Simulation summary

dissociative electron capture by gaseous Si(CF3)Cl to give Si(CF3) + Cl⁻ by CCSD(T)//ωB97X-D3(BJ) (remark: not checked against measurements) → thermochemical threshold at 0 K 0.92 eV
process e⁻ + Y(NH2)3 → Y(NH2)2 + NH2⁻ (dissociative attachment, gas phase) by CCSD(T)//ωB97X-D3(BJ) (remark: not checked against measurements) → thermochemical threshold at 0 K 3.46 eV
electron-impact ion-pair formation from gas-phase B(CF3)Cl2 giving B(CF3)Cl⁺ and Cl⁻ by r²SCAN-D4//ωB97X-D3(BJ) (remark: not checked against measurements) → thermochemical threshold at 0 K 9.84 eV
gas-phase dissociative ionization e⁻ + B(CH2Ph)Cl2 → B(CH2Ph)Cl⁺ (rearranged) + Cl + 2 e⁻ by r²SCAN-D4//ωB97X-D3(BJ) (remark: not checked against measurements) → thermochemical threshold at 0 K 11.32 eV
the gas-phase dissociative electron attachment e⁻ + MoH(CO)5 → Mo(CO)5 + H⁻ by B2GP-PLYP-D3(BJ)//ωB97X-D3(BJ) (remark: not checked against measurements) → thermochemical threshold at 0 K 0.86 eV
gas-phase dissociative electron attachment e⁻ + C2F5CH=CH2 → CH2CHCF2CF2⁻ (as loosely held pieces) + F, parent molecule: 3,3,4,4,4-pentafluoro-1-butene by B2GP-PLYP-D3(BJ)//ωB97X-D3(BJ) (remark: not checked against measurements) → thermochemical threshold at 0 K 3.39 eV
gas-phase dissociative electron attachment e⁻ + SiMe2F2 → SiMeF2⁻ + CH3 by CCSD(T)//ωB97X-D3(BJ) (remark: not checked against measurements) → thermochemical threshold at 0 K 2.57 eV
the gas-phase dissociative ionization e⁻ + Fe(OAc)2 → Fe(OAc) + OAc⁺ (rearranged) + 2 e⁻ by B2GP-PLYP-D3(BJ)//ωB97X-D3(BJ) (remark: not checked against measurements; a ground state's spin is unsure) → thermochemical threshold at 0 K 12.49 eV
gas-phase negative ion formation via e⁻ + AsHF → AsH⁻ + F by ωB97M-V//ωB97X-D3(BJ) (remark: not checked against measurements) → thermochemical threshold at 0 K 3.19 eV
the gas-phase dissociative ionization e⁻ + S2Cl2 → SSCl⁺ + Cl + 2 e⁻, parent molecule: disulfur dichloride by ωB97M-V//ωB97X-D3(BJ) (remark: not checked against measurements) → thermochemical threshold at 0 K 11.28 eV
the gas-phase dissociative ionization e⁻ + MoH(CO)5 → Mo(CO)5 + H⁺ + 2 e⁻ by PBE0-D3(BJ)//ωB97X-D3(BJ) (remark: not checked against measurements) → thermochemical threshold at 0 K 15.13 eV
electron-impact ion-pair formation from gas-phase CH3CHFCH3 giving CH3CFCH3⁺ and H⁻, parent molecule: 2-fluoropropane by CCSD(T)//ωB97X-D3(BJ) (remark: not checked against measurements) → thermochemical threshold at 0 K 10.58 eV
gas-phase negative ion formation via e⁻ + WF2Cl4 → WF2Cl3⁻ + Cl by r²SCAN-D4//ωB97X-D3(BJ) (remark: not checked against measurements) → thermochemical threshold at 0 K 0.02 eV
gas-phase negative ion formation via e⁻ + MnBr(CO)4 → Mn(CO)4⁻ + Br by ωB97M-V//ωB97X-D3(BJ) (remark: not checked against measurements; far from the other functionals; the double hybrid and the other functionals disagree) → thermochemical threshold at 0 K 1.49 eV
free-electron attachment to vapor-phase NHCl2 releasing one hydrogen atom and leaving NCl2⁻ as a loosely bound adduct of its fragments by r²SCAN-D4//ωB97X-D3(BJ) (remark: not checked against measurements) → thermochemical threshold at 0 K 0.95 eV
the gas-phase dissociative electron attachment e⁻ + ZnHI → ZnH + I⁻ by CCSD(T)//ωB97X-D3(BJ) (remark: not checked against measurements) → thermochemical threshold at 0 K 0.51 eV
gas-phase dissociative electron attachment e⁻ + HfCp2H2 → HfCpH2 + Cp⁻ by B2GP-PLYP-D3(BJ)//ωB97X-D3(BJ) (remark: not checked against measurements) → thermochemical threshold at 0 K 3.25 eV
gas-phase dissociative ionization e⁻ + CF3OCF3 → CF3O⁺ (much stretched) + CF3 + 2 e⁻, parent molecule: bis(trifluoromethyl) ether by PBE0-D3(BJ)//ωB97X-D3(BJ) (remark: DFT may falsely share the charge between the ion's pieces) → thermochemical threshold at 0 K 17.06 eV
dissociative electron ionisation of an isolated MoF4Cl molecule into MoF4⁺, atomic chlorine and 2 outgoing electrons by B2GP-PLYP-D3(BJ)//ωB97X-D3(BJ) (remark: not checked against measurements) → thermochemical threshold at 0 K 12.14 eV
fragmentation of vapor-phase CF3OCH3 on electron capture into a structurally rearranged CH3OCF2⁻ ion and a neutral fluorine atom, parent molecule: methyl trifluoromethyl ether by CCSD(T)//ωB97X-D3(BJ) (remark: not checked against measurements) → thermochemical threshold at 0 K 1.55 eV
the gas-phase dissociative electron attachment e⁻ + BMe2(OiPr) → BMe(OiPr)⁻ + CH3 by ωB97M-V//ωB97X-D3(BJ) (remark: not checked against measurements) → thermochemical threshold at 0 K 4.22 eV
gas-phase ion-pair formation e⁻ + HfCp2H → HfCpH⁺ + Cp⁻ + e⁻ by PBE0-D3(BJ)//ωB97X-D3(BJ) (remark: not checked against measurements) → thermochemical threshold at 0 K 9.22 eV
the gas-phase dissociative ionization e⁻ + MoO2FCl → MoO2Cl⁺ + F + 2 e⁻ by ωB97M-V//ωB97X-D3(BJ) (remark: not checked against measurements) → thermochemical threshold at 0 K 14.91 eV
gas-phase dissociative ionization e⁻ + ZnCl2(OMe2) → ZnCl(OMe2)⁺ + Cl + 2 e⁻ by PBE0-D3(BJ)//ωB97X-D3(BJ) (remark: not checked against measurements) → thermochemical threshold at 0 K 10.91 eV
gas-phase dissociative electron attachment e⁻ + Zn(allyl)Cl → ZnCl⁻ + allyl by r²SCAN-D4//ωB97X-D3(BJ) (remark: not checked against measurements) → thermochemical threshold at 0 K 0.19 eV
gas-phase ion-pair formation e⁻ + SiMe2(NMe2)2 → SiMe2(NMe2)⁺ + NMe2⁻ + e⁻ by r²SCAN-D4//ωB97X-D3(BJ) (remark: not checked against measurements) → thermochemical threshold at 0 K 8.84 eV
the gas-phase dissociative ionization e⁻ + In(C5Me5)Me2 → In(C5Me5)Me⁺ + CH3 + 2 e⁻ by B2GP-PLYP-D3(BJ)//ωB97X-D3(BJ) (remark: not checked against measurements) → thermochemical threshold at 0 K 7.76 eV
gas-phase dissociative ionization e⁻ + InH2Et → InHEt⁺ + H + 2 e⁻ by B2GP-PLYP-D3(BJ)//ωB97X-D3(BJ) (remark: not checked against measurements) → thermochemical threshold at 0 K 9.00 eV
gas-phase dissociative electron attachment e⁻ + GaMe(OH)2 → Ga(OH)2 + CH3⁻ by CCSD(T)//ωB97X-D3(BJ) (remark: not checked against measurements) → thermochemical threshold at 0 K 3.24 eV
process e⁻ + ReO3(NH2) → ReO3 + NH2⁻ (dissociative attachment, gas phase) by B2GP-PLYP-D3(BJ)//ωB97X-D3(BJ) (remark: not checked against measurements) → thermochemical threshold at 0 K 3.47 eV
gas-phase ion-pair formation e⁻ + SnMe3F → SnMe2F⁺ + CH3⁻ + e⁻ by PBE0-D3(BJ)//ωB97X-D3(BJ) (remark: not checked against measurements) → thermochemical threshold at 0 K 10.01 eV
reaction Ru(CO)4(g) + e⁻ → Ru(CO)3(g) + CO⁺(g) + 2e⁻ by ωB97M-V//ωB97X-D3(BJ) (remark: not checked against measurements) → thermochemical threshold at 0 K 15.83 eV